DFT results

| crystal | symmetry | case | method | surface formation energy [J m-2] |
|---|---|---|---|---|
| Sc7Al8TiF48 | R-3 | (100) surface | r2SCAN | 0.78 |
| La2N | R-3m | (10-17)-oriented surface | r2SCAN | 0.68 |